Computed values

With LDA, we obtain for Ca-doped polar orthorhombic Hf0.5Zr0.5O2 (Pca2₁) with Ca on 3.12% of cation sites and charge-compensating vacancies on 1.56% of O sites ((001) film at 0% biaxial strain, one quasi-random Zr16Hf15CaO63 cell) (remark: not checked against measurements) a direction-averaged clamped-strain static permittivity of 22.9, an out-of-plane static dielectric constant at fixed strain of 24.2, an average high-frequency dielectric constant ε∞ of 5.26, an εaa(0) at fixed strain, a being the long axis of 20.0, a κ along b (static, fixed strain) of 24.5 and an ε33^S (static, polar axis c) of 24.2. With optB88-vdW//rev-vdW-DF2, we obtain for the reaction Ru(acac)2(CO)2* → Ru(acac)2(CO)* + CO* on Al-terminated RuAl(100) (acac: acetylacetonate) (remark: the same calculation in rev-vdW-DF2 missed its lab check; the barrier may be far too high, as the path may not begin at the reactant's lowest pose) an Ea from the adsorbed reactant of 1.83 eV and an apparent activation energy relative to the gas-phase reactant of -2.44 eV. Calculations on O-site-doped In2O3 (Ia-3) with [Cl]/([Cl] + [O]) = 2.08% (9.5×10²⁰ cm⁻³) (periodic array of neutral dopants, at the undoped r2SCAN lattice) with r2SCAN (remark: the same calculation in HSE06 missed its lab check) yield a change in optical m* on switching on spin-orbit coupling for the pristine host in the rigid-band approximation (RBA) at the same n-type carrier density of 0.0 %. With rev-vdW-DF2, we obtain for the reaction Al(CH3)ClF* → Al(CH3)F* + Cl* on Al/Ir-terminated IrAl(110) (remark: this method missed its lab check) an Ea from the adsorbed reactant of 0.33 eV and an apparent activation energy relative to the gas-phase reactant of -1.74 eV. Calculations on an isolated system of one neutral nickel atom and one neutral tellurium atom (lowest electronic state found, relative to the separate atoms) with scalar-relativistic PBE0 (remark: not checked against measurements) yield an E_int at R = 1.3 Å of 37.78 eV, an E_int at R = 1.4 Å of 22.92 eV, an E_int at R = 1.5 Å of 13.38 eV, an E_int at R = 1.6 Å of 7.215 eV, an E_int at R = 1.8 Å of 0.684 eV and an E_int at R = 2 Å of -1.830 eV. Calculations on the reaction Si-C + H2O → Si-OH + H-C of one molecule with one Si-C bond in amorphous SiOCN containing 11 atomic percent hydrogen (modeled as Si40O40N18C10H14) (lowest found in a search over such bonds) with PBE0-D3(BJ) on r2SCAN+rVV10 geometries (remark: the same calculation in r2SCAN+rVV10 missed its lab check on reaction energies; the glass is a bond-switching model) yield a ΔE_rxn (vs. free molecule + empty glass, negative = favourable) of -3.19 eV. Calculations on HNMe2 adsorbed on bare NiSi(010), in the setting Pnma, whose b is the shortest axis (coverage 0.89 per nm², intact) with rev-vdW-DF2 (remark: not checked against measurements; may include a relaxation of the slab itself; the thin slab distorts; the surface is metastable, as it has a lower form) yield an adsorption energy E_ads (negative = exothermic) of -1.56 eV. With r2SCAN+rVV10, we obtain for a stack of MoSe2, WSe2 and WSe2 (bottom to top) in AbA BcB CaC stacking (sites lettered from the bottom, anions in capitals, strained to a common lattice) (remark: not checked against measurements) a wavefunction weight on layer 2 from the bottom at the conduction band edge Ec of 0.00 % and a wavefunction weight on layer 3 from the bottom at the conduction band edge Ec of 0.00 %. Calculations on the dissociation of an isolated WF3Cl2 molecule into WF3Cl and Cl⁻ upon capture of a free electron with PBE0-D3(BJ)//ωB97X-D3(BJ) (remark: not checked against measurements; a ground state's spin is unsure) yield a thermochemical onset at 0 K of 0.02 eV. With rev-vdW-DF2, we obtain for a single Ni adatom on monolayer WSe2 (remark: the same calculation in r2SCAN+rVV10 missed its lab check on metal adatoms; the program warned about an electronic state) an atomic adsorption energy with respect to the isolated atom (negative means binding) of -2.789 eV. With HSE06 on r2SCAN geometries, we obtain for an O atom (neighbours Ga at 2.07 Å (which has 5 O), In at 2.19 Å (5 O), In at 2.24 Å (6 O), In at 2.57 Å (6 O); 1.59 Å from the defect) at an O vacancy (charge +1; the missing O was bonded to 1 In and 2 Ga; nearest metals Ga at 1.7 Å, In at 1.9 Å, Ga at 2.3 Å, In at 2.7 Å and Ga at 3.5 Å) in amorphous InGaO_x (In/Ga = 1/2) (remark: not checked against measurements; a learned potential made the glass; this form is never the stable one in HSE06) a contact hyperfine parameter for O-17 of -111 MHz, a smallest-magnitude ¹⁷O A-tensor principal component of -97.0 MHz, a ¹⁷O hyperfine coupling Ayy (intermediate-magnitude principal value) of -99.0 MHz and a largest-magnitude principal component of the oxygen-17 hyperfine interaction of -138 MHz. Calculations on an O atom (bonded to 4 In at 2.18 to 2.34 Å) in amorphous InGaO_x (In/Ga = 3/1) (defect-free, quenched sample 1) with r2SCAN (remark: such values missed their lab check; a learned potential made the glass) yield a C_Q (e²qQ/h) of ¹⁷O of 2.59 MHz and an EFG asymmetry parameter η of 0.55. With PBEsol, we obtain for the P21/c monoclinic phase of Hf0.5Zr0.5O2 with Lu dopants on 6.25% of cation sites and Ta co-dopants on 6.25% (stress-free, one quasi-random Hf14Zr14Lu2Ta2O64 cell) (remark: not checked against measurements) an average high-frequency dielectric constant ε∞ of 5.15. With scalar-relativistic r2SCAN, we obtain for an isolated system of one neutral aluminum atom and one neutral ruthenium atom (lowest electronic state found) an energy of the HOMO with the atoms 1.1 Å apart of -3.82 eV, an energy of the HOMO with the atoms 1.2 Å apart of -4.25 eV, an energy of the HOMO with the atoms 1.3 Å apart of -3.68 eV, an energy of the HOMO with the atoms 1.4 Å apart of -3.95 eV, an energy of the HOMO with the atoms 1.5 Å apart of -4.02 eV and an energy of the HOMO with the atoms 1.6 Å apart of -3.81 eV. Calculations on Ru(acac)3 adsorbed on Ru(0001) precovered with 12.6 Si per nm² (1.59 nm² cell, acac: acetylacetonate) with rev-vdW-DF2 (remark: the surface itself rearranges; an adsorbed state may be short-lived; the layer has a lower arrangement that the search missed; the search may have missed a lower arrangement of the layer) yield a longest intra-adsorbate C-C bond length of 1.50 angstrom, a maximum Ru-O bond length within the adsorbate of 2.01 angstrom and a maximum C-O bond length within the adsorbate of 1.29 angstrom. With r2SCAN+rVV10, we obtain for Y,F-codoped t-ZrO2 (P42/nmc) with 6.25% Y on the cation sublattice and 3.12% F on the anion sublattice (stress-free, one quasi-random Zr30Y2O62F2 cell) an average effective coordination number of Y of 7.6, a mean bond distance of Y to its bonded neighbours of 2.288 angstrom, an average effective coordination number of Zr of 6.6, a mean bond distance of Zr to its bonded neighbours of 2.153 angstrom, an average effective coordination number of O of 3.3 and a mean bond distance of O to its bonded neighbours of 2.158 angstrom. With rev-vdW-DF2, we obtain for substitutional B at the Co site 3.8 Å below the Si-terminated CoSi2(111) surface a Δz of B from the topmost clean-surface atoms (positive outward) of -3.77 angstrom, an off-site relaxation distance of boron of 0.01 angstrom, a distance from the boron atom to its nearest silicon neighbor of 2.27 angstrom, a Bader charge on B of -1.34 e and a greatest distance moved by a host atom of 0.08 angstrom. With scalar-relativistic Hartree-Fock, we obtain for an isolated pair of neutral S and K atoms (lowest electronic state found, relative to the separate atoms) (remark: not checked against measurements) an E_int at R = 0.45 Å of 976.4 eV, an E_int at R = 0.5 Å of 735.3 eV, an E_int at R = 0.6 Å of 450.6 eV, an E_int at R = 0.7 Å of 299.0 eV, an E_int at R = 0.8 Å of 203.1 eV and an E_int at R = 0.9 Å of 135.7 eV. With HSE06 on r2SCAN geometries, we obtain for an O atom (neighbours Zn at 1.91 Å (which has 4 O), Zn at 1.92 Å (4 O), Zn at 1.92 Å (4 O); 2.51 Å from the defect) with the most spin in its sphere at interstitial H (charge 0; as H on metal; nearest metals Zn at 1.7 Å, Zn at 1.8 Å, Zn at 2.1 Å, Zn at 3.0 Å and Zn at 3.1 Å) in amorphous In-Zn oxide (In:Zn = 1:5) (remark: a learned potential made the glass; the structure isn't a minimum in HSE06; this form is never the stable one in HSE06) a contact hyperfine parameter for O-17 of -18.7 MHz, a smallest-magnitude ¹⁷O A-tensor principal component of 14.4 MHz, a ¹⁷O hyperfine coupling Ayy (intermediate-magnitude principal value) of 14.9 MHz and a largest-magnitude principal component of the oxygen-17 hyperfine interaction of -85.3 MHz. With PBE0-D3(BJ)//ωB97X-D3(BJ), we obtain for the gas-phase ion-pair formation e⁻ + ZrEt → Zr⁺ + C2H5⁻ + e⁻ (remark: not checked against measurements; a ground state's spin is unsure; an atom's spin-orbit lowering may be too small) a thermochemical onset at 0 K of 9.19 eV. With optB88-vdW//rev-vdW-DF2, we obtain for CHCHCHCHCHO on Ir(111) (remark: the same calculation in rev-vdW-DF2 missed its lab check; some starts fell apart, so it may be short-lived) a formation energy relative to CH4(g), H2O(g) and H2(g) of 4.51 eV. With r2SCAN, we obtain for ordinary Al–O bond in the vicinity of the interface of amorphous Al2O3 on amorphous In3GaZn2O8 (2.8 Å into the amorphous Al2O3 from interface 2, total charge 0, reaction: Al-O + H2O → Al-OH + H-O) (remark: one path at one site in one model; the bonds that change differ from those named; may include a change elsewhere in the stack; not checked against measurements) an initial-state energy on the reaction path, measured from the bare neutral site and isolated H2O of -0.12 eV, an ETS relative to neutral site + H2O(g) of 0.38 eV and an energy change from the isolated neutral site and gaseous H2O to the final state of 0.20 eV. With r2SCAN, we obtain for N trapped at a vacancy of Al in NiAl (Pm-3m) (N next to 2 Ni and 3 Al, one Ni atom moved from its own site to a site of Al) a smallest ħω of the three localized N modes in a rigid host lattice of 60 meV, a second-lowest of the three local vibrational mode energies of N (host atoms fixed) of 66 meV and a highest N vibrational frequency ħω in the rigid-lattice approximation of 73 meV. With scalar-relativistic r2SCAN, we obtain for an isolated pair of neutral Te and Pb atoms (lowest electronic state found, head-on collision, by centre-of-mass energy) (remark: not checked against measurements; lacks spin-orbit coupling, which matters here) an apsis of the collision at 1 eV of 2.038 angstrom, an apsis of the collision at 3 eV of 1.966 angstrom, an apsis of the collision at 10 eV of 1.808 angstrom, an apsis of the collision at 30 eV of 1.586 angstrom and an apsis of the collision at 100 eV of 1.302 angstrom. Calculations on iron on the tungsten sublattice at the γus configuration for (112) slip by 1/2[11-1] in W (wolfram) (Im-3m) with r2SCAN yield a μ(Fe) at the nearest site to the fault plane of 2.58 μB and a μ(Fe) far from the fault of 2.73 μB. Calculations on gaseous AlF2 (name: aluminium difluoride) with PBE0-D3(BJ)//ωB97X-D3(BJ) (remark: not checked against measurements) yield a first vertical ionization energy of 9.70 eV, a VEA of 1.64 eV, an electron affinity E(optimized neutral) − E(optimized anion) of 1.89 eV and a vertical electron detachment energy of the anion of 2.21 eV. With DD-PBE0, we obtain for F on O's site in amorphous In-Ga-Zn oxide (In:Ga:Zn = 4:1:1) (at an O site originally bonded to Ga at 1.98 Å, Zn at 2.05 Å, In at 2.11 Å, In at 2.21 Å, Fermi level at the conduction band minimum, against ½F2 and ½O2) (remark: a learned potential made the glass; not checked against measurements; one site in one model; may include the glass's own relaxation) a defect formation energy, q = +1 of -0.77 eV and a defect formation energy, q = -1 of 0.18 eV. With LAK ΔSCF on r2SCAN geometries, we obtain for an O atom (bonded to 3 Hf at 2.03 to 2.23 Å; 2.6 Å from the defect's centre; 4.5 Å into the amorphous HfO2 from the electrode's outer plane) at an O vacancy (4.2 Å into the amorphous HfO2 from the electrode's outer plane) in a stack of amorphous HfO2 capacitor with TiN(001) electrodes and 5.2 excess O atoms per nm² (remark: atoms' shifts narrowly missed their lab check; one small model of the interface; the stack has a lower, rebuilt form; includes a wider rearrangement of the stack; atoms move off their sites; the defect has rebonded away from its first site; the shift's zero is unsure by a few tenths of an eV) an O 1s XPS peak shift toward higher binding energy relative to the mean line of defect-free a-HfO2 at 3–5.5 Å from the metal of 0.54 eV. Calculations on interstitial hydrogen in amorphous indium gallium zinc oxide (In:Ga:Zn = 1:3:6) (154-atom sample no. 5, Fermi level at the conduction band minimum, against ½H2) with r2SCAN (remark: a learned potential made the glass; not checked against measurements; includes a lasting rearrangement of the glass) yield a defect formation energy at the lowest-energy site (q = -1, OH beside two trapped electrons) of 0.70 eV. With RPBE//r2SCAN+rVV10, we obtain for the etch reaction AgCl(s) + Hacac(g) → Ag(acac)(g) + HCl(g) of bulk AgCl (Fm-3m) (remark: only r2SCAN+rVV10 has a lab check's verdict) an overall energy of reaction per atom etched of 1.86 eV. Calculations on the transition state of the gas-phase protolysis TiCl4 + (CH3)2NNH2 → Ti(CH3N(CH3)NH)Cl3 + HCl (singlet path) with ωB97X-D3(BJ) yield a breaking titanium–chlorine bond distance of 3.13 angstrom, a breaking-bond Ti-Cl MBO of 0.24, a breaking hydrogen–nitrogen bond distance of 1.30 angstrom, a breaking-bond H-N MBO of 0.36, a bond-forming Ti···N distance of 2.00 angstrom and a MBO of the forming Ti–N bond of 1.17. With PBEsol, we obtain for a single H adatom on monolayer MoS2 (remark: the same calculation in r2SCAN+rVV10 missed its lab check on barriers) a hopping diffusion barrier E_hop along the lowest-barrier direction of 0.225 eV.